Computed values

| compound | symmetry | case | functional | remark | computed minimum direct band gap [eV] |
|---|---|---|---|---|---|
| Cd3S2Se | Immm, orthorhombic | at a pressure of 1 GPa | MS-B86bl | doubtful: the gap is so narrow that the bands may be crossed or inverted | 0.079 |